We ran r2SCAN+rVV10 on the removal of one surface atom as ZnBr2(g) on initially bare wurtzite ZnO(10-10), after adsorbing 6.0 HBr per nm² (1.34 nm² cell) (remark: not checked against measurements; a rebuilt layer, which a real surface needn't reach; an upper bound) and found that its removal energy at the easiest site found, with any ligands taken from the surface is 1.73 eV.
When antimony on the aluminum site in Al₃Sc [Pm3̄m, no. 221] is calculated with PBEsol + defect scattering theory (remark: not checked against measurements), the specific residual resistivity (dilute limit) is 2.87 μΩ cm per at.%.